r²SCAN on HSE06 geometries run on β-Ga2O3 (space group C2/m), Be on Ga's site next to Li on Ga's site, charge 0, spin 1/2, on the Ga site with 4 O at a mean 1.84 Å and the Ga site with 4 O at a mean 1.84 Å, about C1 symmetry, nucleus: Ga with 4 O at 1.82 to 1.86 Å, 3.14 Å from the atom with the most spin (remark: the isotropic part lacks core polarization; in a test radical the isotropic part was over 25% off the all-electron value) finished: gallium-69 contact hyperfine constant = -47.3 MHz, b(⁶⁹Ga) (axial hf term, A∥ = a + 2b) = 0.90 MHz
PBEsol on HSE06 geometries run on monoclinic HfO2 (space group P21/c), S on O's site next to Si on Hf's site, charge +1, spin 1/2, on the O site with 4 Hf at a mean 2.20 Å, about C1 symmetry (remark: this charge is never the stable one) finished: sum of Hf atomic spin populations = 0.05 electrons, sum of O atomic spin populations = 0.51 electrons, sum of S atomic spin populations = 0.45 electrons, sum of Si atomic spin populations = 0.00 electrons
HSE06 on r²SCAN geometries run on amorphous In-Ga-Zn oxide (In:Ga:Zn = 2:1:2), O atom (bonded to 1 In, 1 Ga and 1 Zn at 1.84 to 2.14 Å), defect-free, quenched sample 7 (remark: such values missed their lab check; a learned potential made the glass) finished: ¹⁷O quadrupolar coupling constant C_Q = 4.46 MHz
harmonic transition-state theory on RPBE//rev-vdW-DF2 run on reaction Ir(Me-amd)(CO)2* → Ir(CO)2* + Me-amd* on Ir(111) precovered with 15.5 Zn per nm², 1.61 nm² cell, Me-amd: N,N'-dimethylacetamidinate (remark: DFT didn't follow the whole path; may be too fast, as any rise to the separated fragments isn't counted) finished: reactive sticking coefficient at 300 °C (log10) = -16.0